Crystal & Case & Method & Remark & Result \\
\hline
gaseous Au(PH3) & name: (phosphine)gold & r2SCAN-D4//ωB97X-D3(BJ) & not checked against measurements & vertical ionization energy 6.91 eV; adiabatic ionization energy 6.72 eV; vertical electron affinity (VEA) 0.75 eV; EA (adiabatic) 1.40 eV; vertical photodetachment energy of the anion 2.33 eV \\
gaseous InMe(PH3) & name: methyl(phosphine)indium & PBE0-D3(BJ)//ωB97X-D3(BJ) & not checked against measurements & vertical ionization energy 7.01 eV; adiabatic ionization energy 6.69 eV \\
gaseous Zn(SiH3)2 & name: bis(silyl)zinc & CCSD(T)//ωB97X-D3(BJ) & not checked against measurements & vertical ionization energy 8.85 eV; adiabatic ionization energy 8.31 eV; EA (adiabatic) 0.40 eV; vertical photodetachment energy of the anion 1.11 eV \\
gaseous SiMe3(tBu) & name: (tert-butyl)trimethylsilane & B2GP-PLYP-D3(BJ)//ωB97X-D3(BJ) & not checked against measurements & vertical ionization energy 9.25 eV; adiabatic ionization energy 8.24 eV \\
gaseous AlMe(NH2)2 & name: diamido(methyl)aluminium & CCSD(T)//ωB97X-D3(BJ) & - & vertical ionization energy 9.37 eV \\
gaseous SnOF2 & name: difluorooxotin & B2GP-PLYP-D3(BJ)//ωB97X-D3(BJ) & not checked against measurements & vertical ionization energy 11.33 eV; adiabatic ionization energy 10.93 eV; vertical electron affinity (VEA) 1.80 eV; EA (adiabatic) 2.85 eV; vertical photodetachment energy of the anion 4.12 eV \\
gaseous Al(SiMe3)Cl2 & name: dichloro(trimethylsilyl)aluminium & PBE0-D3(BJ)//ωB97X-D3(BJ) & not checked against measurements & vertical ionization energy 9.18 eV; adiabatic ionization energy 8.37 eV; vertical electron affinity (VEA) 0.25 eV; EA (adiabatic) 1.05 eV; vertical photodetachment energy of the anion 1.97 eV \\
gaseous Ni(CO)2(OH2) & name: aquadicarbonylnickel & ωB97M-V//ωB97X-D3(BJ) & not checked against measurements; unsure, as CCSD(T) disagrees; the double hybrid and the other functionals disagree & vertical ionization energy 7.18 eV; adiabatic ionization energy 6.47 eV \\
gaseous GaMe(dmae) & name: (2-dimethylaminoethoxo)(methyl)gallium & r2SCAN-D4//ωB97X-D3(BJ) & not checked against measurements & vertical ionization energy 6.35 eV; adiabatic ionization energy 5.21 eV; vertical electron affinity (VEA) 0.20 eV; EA (adiabatic) 0.77 eV; vertical photodetachment energy of the anion 1.33 eV \\
gaseous Mg(iPr-amd) & name: (N,N'-diisopropylacetamidinato)magnesium & PBE0-D3(BJ)//ωB97X-D3(BJ) & not checked against measurements & vertical ionization energy 5.88 eV; adiabatic ionization energy 5.73 eV; vertical electron affinity (VEA) 0.29 eV; EA (adiabatic) 0.45 eV; vertical photodetachment energy of the anion 0.56 eV \\
gaseous MoO2S & name: dioxosulfidomolybdenum & ωB97M-V//ωB97X-D3(BJ) & not checked against measurements & vertical ionization energy 9.82 eV; adiabatic ionization energy 9.51 eV; vertical electron affinity (VEA) 3.23 eV; EA (adiabatic) 3.54 eV; vertical photodetachment energy of the anion 3.81 eV \\
gaseous VMe & name: methylvanadium & PBE0-D3(BJ)//ωB97X-D3(BJ) & not checked against measurements & vertical ionization energy 6.89 eV; vertical electron affinity (VEA) 0.46 eV; EA (adiabatic) 0.48 eV; vertical photodetachment energy of the anion 0.49 eV \\
gaseous Mo(C6H6)(CO) & name: (benzene)(carbonyl)molybdenum & r2SCAN-D4//ωB97X-D3(BJ) & not checked against measurements & vertical ionization energy 6.57 eV; adiabatic ionization energy 6.47 eV; vertical electron affinity (VEA) 0.63 eV; EA (adiabatic) 0.85 eV; vertical photodetachment energy of the anion 1.01 eV \\
gaseous GaCl(NMe2) & name: chloro(dimethylamido)gallium & PBE0-D3(BJ)//ωB97X-D3(BJ) & not checked against measurements & vertical ionization energy 8.32 eV; adiabatic ionization energy 7.24 eV; vertical electron affinity (VEA) 1.63 eV; EA (adiabatic) 2.28 eV; vertical photodetachment energy of the anion 2.81 eV \\
gaseous PO2F & name: fluorodioxophosphorus & PBE0-D3(BJ)//ωB97X-D3(BJ) & not checked against measurements & vertical ionization energy 12.90 eV; adiabatic ionization energy 12.60 eV; vertical electron affinity (VEA) 0.69 eV; EA (adiabatic) 2.03 eV; vertical photodetachment energy of the anion 3.33 eV \\
gaseous Ru(CNMe) & name: (methyl isocyanide)ruthenium & PBE0-D3(BJ)//ωB97X-D3(BJ) & not checked against measurements & vertical ionization energy 6.40 eV; adiabatic ionization energy 6.30 eV; vertical electron affinity (VEA) 0.40 eV; EA (adiabatic) 0.77 eV; vertical photodetachment energy of the anion 0.95 eV \\
gaseous ReO3Me & name: methyltrioxorhenium & B2GP-PLYP-D3(BJ)//ωB97X-D3(BJ) & spin-contaminated & vertical ionization energy 12.26 eV \\
gaseous SrMe & name: methylstrontium & CCSD(T)//ωB97X-D3(BJ) & not checked against measurements & vertical ionization energy 5.18 eV; adiabatic ionization energy 5.17 eV; vertical electron affinity (VEA) 0.94 eV; EA (adiabatic) 0.98 eV; vertical photodetachment energy of the anion 0.97 eV \\
gaseous Zn(OH) & name: hydroxozinc & CCSD(T)//ωB97X-D3(BJ) & not checked against measurements & vertical ionization energy 8.67 eV; adiabatic ionization energy 8.60 eV; vertical electron affinity (VEA) 1.49 eV; EA (adiabatic) 1.57 eV; vertical photodetachment energy of the anion 1.73 eV \\
gaseous SeMe(vinyl) & name: methyl(vinyl)selenium & r2SCAN-D4//ωB97X-D3(BJ) & not checked against measurements & vertical ionization energy 8.03 eV; adiabatic ionization energy 7.89 eV \\
gaseous AlMe(PH3) & name: methyl(phosphine)aluminium & CCSD(T)//ωB97X-D3(BJ) & not checked against measurements & vertical ionization energy 7.20 eV; adiabatic ionization energy 6.71 eV \\
gaseous HfHCl3 & name: trichlorohydridohafnium & B2GP-PLYP-D3(BJ)//ωB97X-D3(BJ) & not checked against measurements & vertical ionization energy 11.49 eV; adiabatic ionization energy 10.67 eV; vertical electron affinity (VEA) 0.46 eV; EA (adiabatic) 0.90 eV; vertical photodetachment energy of the anion 1.84 eV \\
gaseous Fe(dmbd)(CO)2 & name: dicarbonyl(2,3-dimethylbutadiene)iron & r2SCAN-D4//ωB97X-D3(BJ) & not checked against measurements; a ground state's spin is unsure & vertical ionization energy 7.58 eV; adiabatic ionization energy 6.67 eV; vertical electron affinity (VEA) 1.40 eV; EA (adiabatic) 1.92 eV \\
gaseous WF4Cl & name: chlorotetrafluorotungsten & ωB97M-V//ωB97X-D3(BJ) & not checked against measurements & vertical ionization energy 9.47 eV; adiabatic ionization energy 9.00 eV; vertical electron affinity (VEA) 1.82 eV; EA (adiabatic) 2.68 eV; vertical photodetachment energy of the anion 3.30 eV \\
gaseous V(SiH3)Cl3 & name: trichloro(silyl)vanadium & B2GP-PLYP-D3(BJ)//ωB97X-D3(BJ) & not checked against measurements; spin-contaminated & vertical ionization energy 8.31 eV; adiabatic ionization potential with rearrangement of the cation 7.41 eV; vertical electron affinity (VEA) 3.01 eV; EA (adiabatic) 3.63 eV; vertical photodetachment energy of the anion 4.20 eV \\
gaseous SiF4(NHMe2) & name: (dimethylamine)tetrafluorosilicon & r2SCAN-D4//ωB97X-D3(BJ) & not checked against measurements & vertical ionization energy 11.14 eV; adiabatic IP (cation fragments into a weakly bound complex) 8.29 eV \\
gaseous MoCp(NH2) & name: amido(cyclopentadienyl)molybdenum & r2SCAN-D4//ωB97X-D3(BJ) & not checked against measurements & vertical ionization energy 6.07 eV; adiabatic ionization energy 5.91 eV; vertical electron affinity (VEA) 0.24 eV; EA (adiabatic) 0.34 eV; vertical photodetachment energy of the anion 0.34 eV \\
gaseous TaO(OMe) & name: methoxooxotantalum & ωB97M-V//ωB97X-D3(BJ) & not checked against measurements; spin-contaminated & vertical ionization energy 7.48 eV; adiabatic ionization energy 7.35 eV; vertical electron affinity (VEA) 0.82 eV; EA (adiabatic) 1.08 eV; vertical photodetachment energy of the anion 1.40 eV \\
gaseous SnMeI3 & name: triiodo(methyl)tin & r2SCAN-D4//ωB97X-D3(BJ) & not checked against measurements & vertical ionization energy 8.82 eV; adiabatic ionization energy 8.77 eV; EA (adiabatic) 2.35 eV \\
gaseous TiCpF2 & name: (cyclopentadienyl)difluorotitanium & B2GP-PLYP-D3(BJ)//ωB97X-D3(BJ) & not checked against measurements & vertical ionization energy 7.71 eV; adiabatic ionization energy 7.62 eV; vertical electron affinity (VEA) 0.16 eV \\
gaseous SiHCl2Br & name: bromodichlorosilane & ωB97M-V//ωB97X-D3(BJ) & - & vertical ionization energy 11.18 eV; adiabatic ionization energy 10.72 eV \\
gaseous PMe2(NCO) & name: (isocyanato)dimethylphosphine & ωB97M-V//ωB97X-D3(BJ) & not checked against measurements & vertical ionization energy 8.93 eV; adiabatic ionization energy 8.21 eV \\